a (100)-oriented Pd2AuGa2 surface in P4/mbm, No. 127 (10.7 Å slab) was studied in DFT-PBEsol (remark: doubtful), where its electronic DOS in a window of about ±0.2 eV centered on the Fermi energy equals 0.474 states/eV per atom.
A (110)-cut slab of Al2Se3 (thickness ~7 Å, S replacing the outermost Se atoms) was studied in HSEsol, where its CBM depth below vacuum equals 3.8 eV.
A substitutional manganese impurity at the platinum site in PtGe2 in Pnnm, No. 58 (1 in every 8 substituted) was studied in DFT-r2SCAN, where its electronic DOS in a window of about ±0.4 eV centered on the Fermi energy equals 0.351 states/eV per atom, its DOS spin polarization near E_F equals -0.02 %, its total magnetization of the cell equals 2.766 μ_B and its largest atomic spin magnetic moment equals 2.873 μ_B.
a (001)-oriented B1 ThC surface (10.6 Å slab) was studied in DFT-PBEsol, where its electronic DOS in a window of about ±0.2 eV centered on the Fermi energy equals 0.368 states/eV per atom.
A neutral vacancy on the molybdenum sublattice (site 2 of 4) in TiMo7 in P2/m, No. 10 (32 atoms per supercell) was studied in v2-sregTM, where its electronic DOS in a window of about ±0.4 eV centered on the Fermi energy equals 0.730 states/eV per atom.
Within DFT (LDA), Cd substituting for Ga in V4GaC2 in Cmcm (1 in 6) (remark: doubtful: it includes the strain energy of another functional's geometry) is found to have a substitutional energy of 1.9 eV.
Within DFT (LDA), a (100)-oriented CsGaP surface in Immm, No. 71 (3.8 Å slab) is found to have a calculated electronic band gap of 1.5 eV.
Within r²SCAN+rVV10, a substitutional boron impurity at the carbon site in V3AlC2 in P6_3/mmc, No. 194 (1 in every 16 substituted) is found to have a substitutional energy of 0.5 eV.
Within PBE0, a substitutional tellurium impurity at the germanium site in In2Ge2O7 in Fd-3m, No. 227 (1 in every 8 substituted) is found to have a calculated maximum bandgap in the neighbourhood of the Fermi energy of 2.730 eV and a calculated highest occupied to lowest unoccupied eigenvalue gap of 2.730 eV. In the lab, undoped In2Ge2O7 (C2/m) shows a band gap of 4.43 eV.
Within PET-OMAD-S (machine-learned potential), the (001) surface of ZrPdSb in Pnma (11.9 Å film) is found to have a surface energy γ of 1.5 J/m².
Within PBEsol+DMFT, TiCr2 in Fd-3m is found to have a largest lasting magnetic moment of any d shell in the paramagnetic regime of 0.115 μ_B and a highest instantaneous on-site magnetic moment of the d electrons of 1.985 μ_B.
Within BEEF-vdW, the (001) surface of Co2Cu2Al in I4/mmm (7.1 Å film) (remark: doubtful: it includes the strain energy of another functional's geometry) is found to have a surface energy γ of 1.5 J/m².
Within DFT-r2SCAN, a substitutional arsenic impurity at the bismuth site in beta-Bi2Ti4O11 (1 in every 6 substituted) is found to have a cell parameter a of 14.74 Å, a lattice constant b of 3.757 Å, a c-axis lattice parameter of 10.21 Å, a doped-site bond distance d_avg, averaged over the 5 nearest neighbours of 2.256 Å and a change in average atomic volume of 0.241 %.
Within vdW-DF-cx, the (100) surface of HfCoSi3 in Cmmm (3.8 Å film) (remark: doubtful: it includes the strain energy of another functional's geometry) is found to have a surface energy γ of 2.1 J/m².
A substitutional bromine impurity at the selenium site (site 1 of 4) in TiZr2TaSe8 in C2/m, No. 12 (1 in every 16 substituted) was studied in HSE06+D3(BJ), where its substitutional energy equals -0.4 eV.
Within rev-vdW-DF2, neutral platinum on the selenium site (next to 3 Sn) in SnPtSe4 in P-3m1, No. 164 (24 atoms per supercell) is found to have an average outward movement of the atoms coordinating the defect site of -0.191 Å and a greatest distance moved by any host atom of 0.275 Å.
Within DFT-PBEsol, Hf3Mn2Ir in P4/mmm, No. 123 is found to have a total magnetic moment per atom of 0.1 μB/atom.
Within r²SCAN+SOC, Pd7Cu4Ga in P-3m1, No. 164 (remark: doubtful: the average over energy may be far from the value at the Fermi level itself, and can even change the other way) is found to have an electronic DOS in a window of about ±0.4 eV centered on the Fermi energy of 0.564 states/eV per atom.
Within PBE0, a neutral vacancy on the arsenic sublattice in Rb2AsP2 in Fmmm, No. 69 (30 atoms per supercell) is found to have a calculated maximum bandgap in the neighbourhood of the Fermi energy of 1.202 eV, a calculated highest occupied to lowest unoccupied eigenvalue gap of 1.202 eV, a total magnetization of the cell of 1 μ_B and a largest atomic spin magnetic moment of 0.147 μ_B.
Within DFT-HSE06, a (010)-oriented LaYS3 surface in P2_1/m, No. 11 (11.9 Å slab) is found to have an avg. NN distance r_NN of 2.662 Å, an extent of the slab's atomic coordinates along the surface normal of 11.27 Å and a minimum distance between any two atoms of 2.563 Å.
Within DFT-PBEsol, the (11-20) surface of Zr4SiC2P in P-6m2 (8.4 Å film) is found to have a work function φ of 3.2 eV.
A substitutional bromine impurity at the sulfur site (site 1 of 8) in HfZr2SnS8 in P3m1, No. 156 (1 in every 24 substituted) was studied in rVV10 (remark: doubtful: the moment doesn't fit the electron count, so bands are partly filled on this k-mesh), where its total magnetization of the cell equals 0.608 μ_B and its largest atomic spin magnetic moment equals 0.059 μ_B.
Hf4MnFe3 in P4/mmm was studied in DFT-r2SCAN, where its ΔH_f equals -0.1 eV/atom.
Within DFT-PBEsol, a neutral vacancy on the phosphorus sublattice in Ga4N2PAs in Pm, No. 6 (32 atoms per supercell, pure elements as reference) is found to have an E_f of 0.6 eV.